Crystal	Space group	Case	Method	Remark	Result
diamond cubic Si	Fd-3m	interstitial Mn, charge 0, spin 3/2, about C3v symmetry, nucleus: Si with 4 Si at 2.32 to 2.38 Å and 1 Mn at 2.48 Å, 2.48 Å from the atom with the most spin	DFT-HSE06	-	spin density integrated over the atom's Voronoi cell 0.020 electrons; PAW-sphere s spin population of the atom -0.002 electrons; p-projected spin magnetization within the atom's PAW sphere 0.013 electrons
sinoite (Si2N2O)	-	V_O-B_Si, charge 0, spin 1/2, about C1 symmetry, nucleus: Si with 3 N at 1.73 to 1.74 Å, with the most spin	DD-PBE0 on HSE06 geometries	-	spin density integrated over the atom's Voronoi cell 0.657 electrons
zincblende SiGe	-	V_Si-P_Ge, an ordered alloy, charge 0, spin 1/2, about Cs symmetry, nucleus: Ge with 3 Si at 2.41 to 2.50 Å, 3.64 Å from the atom with the most spin, mean of 2 alike	DFT-HSE06	-	spin density integrated over the atom's Voronoi cell 0.034 electrons; PAW-sphere s spin population of the atom 0.007 electrons; p-projected spin magnetization within the atom's PAW sphere 0.010 electrons; N_d↑ − N_d↓ in the atom's PAW sphere 0.002 electrons
alpha-Al2O3	-	V_Al-Si_Al, charge +1, spin 3/2, about C3 symmetry, nucleus: Si with 6 O at 1.77 to 1.87 Å, part of the defect, 3.8 Å from the atom with the most spin	DD-PBE0 on HSE06 geometries	the ground state is unsure	spin density integrated over the atom's Voronoi cell 0.000 electrons
alpha-quartz SiO2	P3221	Cr_Si, charge -2, spin 2, about C2 symmetry, nucleus: Si with 4 O at 1.55 to 1.65 Å, 3.12 Å from the atom with the most spin, mean of 2 alike	r2SCAN on HSE06 geometries	-	spin density integrated over the atom's Voronoi cell 0.006 electrons
β-Si3N4	-	Sb_N, charge +1, spin 1/2, on the N site with 3 Si at a mean 1.74 Å, about Cs symmetry, nucleus: Si with 3 N at 1.72 to 1.77 Å and 1 Sb at 2.41 Å, 2.41 Å from the atom with the most spin, mean of 2 alike	r2SCAN on HSE06 geometries	this charge is never the stable one	spin density integrated over the atom's Voronoi cell 0.016 electrons
4H-SiC	-	W_i, 4H polytype, charge +3, spin 1/2, about Cs symmetry, nucleus: C with 4 Si at 1.83 to 1.90 Å, 3.94 Å from the atom with the most spin, mean of 2 alike	r2SCAN on HSE06 geometries	-	spin density integrated over the atom's Voronoi cell 0.017 electrons
ZB GaAs	-	V_Ga-V_As, charge -1, spin 1/2, about Cs symmetry, nucleus: Ga with 4 As at 2.46 Å, 4.03 Å from the atom with the most spin, mean of 2 alike	r2SCAN on HSE06 geometries	this charge is never the stable one	spin density integrated over the atom's Voronoi cell 0.018 electrons
monoclinic HfO2	-	Nb_Hf, charge -1, spin 1, about C1 symmetry, nucleus: Nb with 7 O at 2.11 to 2.28 Å, part of the defect and with the most spin	PBEsol on HSE06 geometries	-	spin density integrated over the atom's Voronoi cell 1.310 electrons
zinc-blende InP	F-43m	O on P's site, charge 0, spin 1/2, about Td symmetry, nucleus: P with 4 In at 2.56 Å, 7.23 Å from the atom with the most spin, mean of 12 alike, the higher in isotropic coupling's size of 2 such	DFT-HSE06	-	spin density integrated over the atom's Voronoi cell 0.001 electrons
HfZrO4	Pc	Si on Hf's site, polar orthorhombic phase, Hf and Zr in alternate (001) planes, charge +1, spin 1/2, about C1 symmetry, nucleus: Hf with 7 O at 2.08 to 2.22 Å, 3.49 Å from the atom with the most spin	r2SCAN on HSE06 geometries	-	spin density integrated over the atom's Voronoi cell -0.002 electrons